Calculated properties

We ran DFT-LDA on the lead bismuth oxide PbBiO3 [Pm-3m, cubic] and found that its mean density of states in a window of roughly ±0.4 eV centred on EF is 0.149 states/eV per atom.